Calculations on A15 Nb3Ir with HISS yield a DOS near EF (about ±0.4 eV) of 0.396 states/eV per atom.
With vdW-DF3-opt1, we obtain for the (010) zirconium ditelluride surface (space group C2/m) (7.7 Å slab) (remark: doubtful: it includes the strain energy of another functional's geometry) a surface energy σ of 1.0 J/m².
With r2SCAN meta-GGA, we obtain for Ti2Si (space group I4/mcm) a unit cell dimension a of 6.135 Å, a cell parameter along the c axis of 4.917 Å, a mass density of 4.444 g/cc, an avg. NN distance rNN of 2.573 Å and a smallest interatomic separation of 2.459 Å.
With HSE06 hybrid DFT, we obtain for neutral At on the Br site in GeBrAt (space group P3m1) (27-atom host supercell) a computed width of the largest electronic gap close to EF of 2.067 eV and a computed highest occupied to lowest unoccupied eigenvalue gap of 2.067 eV.
Calculations on BaSbAs2 (space group C2/m) with HSE06 hybrid DFT yield a DOS near EF (about ±0.4 eV) of 0.044 states/eV per atom.
With r2SCAN meta-GGA, we obtain for substitutional F on the O site in Ba2IrZnO6 (space group Fm-3m) (1 out of 18) (remark: not the ground state) a unit cell dimension a of 8.110 Å, a doped-site bond distance d_avg, averaged over the 2 nearest neighbours of 2.186 Å and a ΔV_atom/V_atom of 0.520 %.
Calculations on the neutral O interstitial in Y5Ag2In (space group I4/mcm) (supercell size: 32 atoms, reference: pure elements) with HSE06 hybrid DFT (remark: doubtful: it includes the strain energy of another functional's geometry) yield an E_form of -6.4 eV.
With r2SCAN meta-GGA, we obtain for ScAlGa2Nb4O16 (space group P1) (remark: doubtful) a hole eff. mass (directional harmonic avg.) of 1.916 m₀.